Compound & Case & Method & Remark & Result \\
\hline
clean (110) surface of tungsten & reaction [C3H4F3S]* + HfCl4 → Cl* + [C3H4F3S]HfCl3 at a full inhibitor layer of CF3C2H4SH (bound by CF3C2H4SH → C3H4SF3* + ½ H2; 6.1 per nm²), surface cell area 1.48 nm², p = 10 Pa & transition-state theory on r2SCAN+rVV10 & not checked against measurements; a structure isn't fully relaxed; from a constrained structure, not a true saddle; the final products' energy is unknown; with estimated vibrations & common logarithm of the net per-site reaction rate in s⁻¹ at 150 °C, competition from other reactions ignored -53.4; common logarithm of the net per-site reaction rate in s⁻¹ at 250 °C, competition from other reactions ignored -43.5; common logarithm of the net per-site reaction rate in s⁻¹ at 350 °C, competition from other reactions ignored -36.7 \\
monoclinic HfO2(-111) hydroxylated to 2.3 OH/nm² at terminal sites and 2.3 OH/nm² at bridging sites & reaction [C4H9S]* + HfCl4 → Cl* + [C4H9S]HfCl3* at a full inhibitor layer of butanethiol (bound by BuSH + OH* → C4H9S* + H2O; 3.8 per nm²), surface cell area 1.31 nm², p = 10 Pa & transition-state theory on r2SCAN+rVV10 & not checked against measurements; from a constrained structure, not a true saddle; in the adsorbed product the ligand only bridges to the surface; the product can fall back, so it assumes a further step that takes 1 s; the top may be a constrained point on the way into the layer; the top of the way in, as none of the reaction's own was located; with estimated vibrations & common logarithm of the net per-site reaction rate in s⁻¹ at 150 °C, competition from other reactions ignored 1.9; common logarithm of the net per-site reaction rate in s⁻¹ at 250 °C, competition from other reactions ignored 1.2; common logarithm of the net per-site reaction rate in s⁻¹ at 350 °C, competition from other reactions ignored -1.0 \\
TiN(111) + 1 ML O (next-layer N sites) + 1/3 ML H (on O) & reaction O-H* + Ru(cymene)(chd) → O-Ru(cymene)(chd·H)* (Ru(cymene)(chd) = (1,3-cyclohexadiene)(p-cymene)ruthenium), surface cell area 0.93 nm², p = 10 Pa & transition-state theory on optB88-vdW//r2SCAN+rVV10 & r2SCAN+rVV10 missed its lab check on sticking probabilities; a higher saddle may lie on the way; crowded by its periodic images; the product can fall back, so it assumes a further step that takes 1 s & common logarithm of the net per-site reaction rate in s⁻¹ at 150 °C, competition from other reactions ignored -5.8; common logarithm of the net per-site reaction rate in s⁻¹ at 250 °C, competition from other reactions ignored -5.5; common logarithm of the net per-site reaction rate in s⁻¹ at 350 °C, competition from other reactions ignored -7.0; common logarithm of the net per-site reaction rate in s⁻¹ at 450 °C, competition from other reactions ignored -8.1 \\
clean (0001) surface of ruthenium & reaction RuO4 → RuO3* + O* at a full inhibitor layer of octylphosphonic acid (bound by OctPO3H2 → PC8H18O3* + ½ H2; 5.7 per nm²), surface cell area 1.57 nm², p = 10 Pa & transition-state theory on r2SCAN+rVV10 & not checked against measurements; from a constrained structure, not a true saddle; its electronic state is in doubt; the final products' energy is unknown; the top may be a constrained point on the way into the layer; with estimated vibrations & common logarithm of the net per-site reaction rate in s⁻¹ at 150 °C, competition from other reactions ignored -21.5; common logarithm of the net per-site reaction rate in s⁻¹ at 250 °C, competition from other reactions ignored -17.2; common logarithm of the net per-site reaction rate in s⁻¹ at 350 °C, competition from other reactions ignored -14.3 \\
amorphous SiO2 with 4.1 OH per 100 Å² of surface & reaction O-H* + Ru(tmm)(CO)3 → O-Ru(CO)3(tmm·H)* (Ru(tmm)(CO)3 = tricarbonyl(trimethylenemethane)ruthenium) at a full inhibitor layer of (dimethylamino)dimethyl(octyl)silane (bound by SiMe2(nOct)(NMe2) + H* → SiC10H23* + C2H7N; 2.8 per nm²), surface cell area 1.45 nm², p = 10 Pa & transition-state theory on rev-vdW-DF2//r2SCAN+rVV10 & not checked against measurements; from a constrained structure, not a true saddle; one patch of a glass that a learned potential made; the final products' energy is unknown; the slab has a lower form; with estimated vibrations & common logarithm of the net per-site reaction rate in s⁻¹ at 150 °C, competition from other reactions ignored -46.3; common logarithm of the net per-site reaction rate in s⁻¹ at 250 °C, competition from other reactions ignored -37.8; common logarithm of the net per-site reaction rate in s⁻¹ at 350 °C, competition from other reactions ignored -32.0 \\
clean (111) surface of copper & reaction HfCp(OMe)3 → Hf(OMe)3* + C5H5* (HfCp(OMe)3 = (cyclopentadienyl)trimethoxohafnium), surface cell area 0.88 nm², p = 10 Pa & transition-state theory on rev-vdW-DF2//r2SCAN+rVV10 & this method missed its lab check on sticking probabilities; crowded by its periodic images; the product can fall back, so it assumes a further step that takes 1 s & common logarithm of the net per-site reaction rate in s⁻¹ at 250 °C, competition from other reactions ignored -3.6; common logarithm of the net per-site reaction rate in s⁻¹ at 350 °C, competition from other reactions ignored -4.5; common logarithm of the net per-site reaction rate in s⁻¹ at 450 °C, competition from other reactions ignored -5.7 \\
Mo(110) with a (2×1) overlayer of 0.5 ML O in threefold hollow sites & reaction Ru(EtCp)2 → C14H17Ru* + H* (by C-H scission, on the surface's metal atoms; Ru(EtCp)2 = bis(ethylcyclopentadienyl)ruthenium), surface cell area 1.12 nm², p = 10 Pa & transition-state theory on r2SCAN+rVV10 & this method missed its lab check on sticking probabilities; assumes that the H is carried off & common logarithm of the net per-site reaction rate in s⁻¹ at 150 °C, competition from other reactions ignored 4.1; common logarithm of the net per-site reaction rate in s⁻¹ at 250 °C, competition from other reactions ignored 3.7; common logarithm of the net per-site reaction rate in s⁻¹ at 350 °C, competition from other reactions ignored 3.1; common logarithm of the net per-site reaction rate in s⁻¹ at 450 °C, competition from other reactions ignored 2.6 \\